Computed values

Crystal & Symmetry & Method & Electronic contribution to the dielectric constant from r2SCAN \\
\hline
BaCu2GeSe4 & P3121 & r²SCAN & 8.68 \\
BeHgTe2 & No. 122 & r²SCAN & 9.47 \\
CdK6Te4 & No. 186 & r²SCAN & 3.95 \\
InClF2 & P42/mnm & r²SCAN & 2.75 \\
Ga2SrAs2 & No. 10 & r²SCAN & 11.51 \\
SnCs2As2Se9 & No. 4 & r²SCAN & 6.24 \\
AlCa3Sb3 & No. 62 & r²SCAN & 10.27 \\
Mg2GeS4 & No. 62 & r²SCAN & 4.92 \\
Sn2Lu2O7 & No. 227 & r²SCAN & 4.06 \\
Ga2GeTe & I-42d & r²SCAN & 13.57 \\
Ga2Ba4NaB8O18Br3 & No. 102 & r²SCAN & 2.96 \\
MgAg2GeTe4 & No. 82 & r²SCAN & 9.88 \\
chalcopyrite InAgS2 & - & r²SCAN & 6.64 \\
AlGeO3 & No. 162 & r²SCAN & 3.30 \\
BaLa2PdO5 & P4/mbm & r²SCAN & 5.24 \\
SnZnN2 & No. 156 & r²SCAN & 7.54 \\
BaGeO3 & P21/c & r²SCAN & 3.18 \\
MoN2 & No. 227 & r²SCAN & 14.37 \\
sulvanite-type NbCu3Te4 & - & r²SCAN & 9.40 \\
Rb3TaO8 & No. 121 & r²SCAN & 2.61 \\
HgAg2SiSe3S & No. 8 & r²SCAN & 8.18 \\
ordered Mg0.5Cd0.5Se & No. 115 & r²SCAN & 5.18 \\
HgCa2Se3 & No. 15 & r²SCAN & 8.43 \\
PdP4F12 & No. 217 & r²SCAN & 2.33 \\